orthorhombic CuCNO in Cmcm, No. 63
functional: r²SCAN+rVV10
frequency of the lowest-lying optical mode: -87 1/cm
highest optical phonon frequency for q → 0 including the nonanalytic term: 2175 1/cm

orthorhombic Rb2HgSe2 in Pbam, No. 55
functional: r²SCAN+rVV10
frequency of the lowest-lying optical mode: 30 1/cm
highest optical phonon frequency for q → 0 including the nonanalytic term: 270 1/cm
total width of the hyperbolic bands: 55 1/cm

rhombohedral GeSb2Se4 in R-3m, No. 166
functional: r²SCAN+rVV10
frequency of the lowest-lying optical mode: 23 1/cm
highest optical phonon frequency for q → 0 including the nonanalytic term: 210 1/cm

tetragonal Cs2K7O3I3 in P4/mmm, No. 123
functional: r²SCAN+rVV10
frequency of the lowest-lying optical mode: 24 1/cm
highest optical phonon frequency for q → 0 including the nonanalytic term: 323 1/cm
K vibrational wavenumber (in phase with its own images): 112 1/cm

triclinic LiUO2(BO3) in P-1, No. 2
functional: r²SCAN+rVV10
frequency of the lowest-lying optical mode: 78 1/cm
highest optical phonon frequency for q → 0 including the nonanalytic term: 1484 1/cm
total width of the hyperbolic bands: 623 1/cm
lowest polar phonon frequency: 219 1/cm

orthorhombic CsLuF4 in Cmcm, No. 63
functional: r²SCAN+rVV10
frequency of the lowest-lying optical mode: 44 1/cm
highest optical phonon frequency for q → 0 including the nonanalytic term: 544 1/cm
total width of the hyperbolic bands: 153 1/cm

rhombohedral PbSnTe2 in R-3m, No. 166
functional: r²SCAN+rVV10
frequency of the lowest-lying optical mode: 15 1/cm
highest optical phonon frequency for q → 0 including the nonanalytic term: 126 1/cm

KCuZrS3 in Cmcm
functional: r²SCAN+rVV10
frequency of the lowest-lying optical mode: 66 1/cm
highest optical phonon frequency for q → 0 including the nonanalytic term: 344 1/cm

orthorhombic Rb2TiSe3 in Cmcm, No. 63
functional: r²SCAN+rVV10
frequency of the lowest-lying optical mode: 37 1/cm
highest optical phonon frequency for q → 0 including the nonanalytic term: 374 1/cm
total width of the hyperbolic bands: 162 1/cm

monoclinic NaGaBrCl3 in Cm, No. 8
functional: r²SCAN+rVV10
frequency of the lowest-lying optical mode: 56 1/cm
highest optical phonon frequency for q → 0 including the nonanalytic term: 394 1/cm
Na vibrational wavenumber (in phase with its own images): 94 1/cm

orthorhombic In2S3 in Fddd, No. 70
functional: r²SCAN+rVV10
frequency of the lowest-lying optical mode: 47 1/cm
highest optical phonon frequency for q → 0 including the nonanalytic term: 316 1/cm

tetragonal PbS3 in P-42_1m, No. 113
functional: r²SCAN+rVV10
frequency of the lowest-lying optical mode: -65 1/cm
highest optical phonon frequency for q → 0 including the nonanalytic term: 455 1/cm

BN in Imm2
functional: r²SCAN+D4
frequency of the lowest-lying optical mode: 184 1/cm
highest optical phonon frequency for q → 0 including the nonanalytic term: 1610 1/cm
total width of the hyperbolic bands: 342 1/cm

orthorhombic TaCO4 in Cmmm, No. 65
functional: r²SCAN+rVV10
frequency of the lowest-lying optical mode: 53 1/cm
highest optical phonon frequency for q → 0 including the nonanalytic term: 1802 1/cm
total width of the hyperbolic bands: 753 1/cm
lowest polar phonon frequency: 124 1/cm

rhombohedral Bi2Se3
functional: r²SCAN+rVV10
frequency of the lowest-lying optical mode: 40 1/cm
highest optical phonon frequency for q → 0 including the nonanalytic term: 183 1/cm

2H-PbI2
functional: r²SCAN+rVV10
frequency of the lowest-lying optical mode: 59 1/cm
maximum vibrational wavenumber: 125 1/cm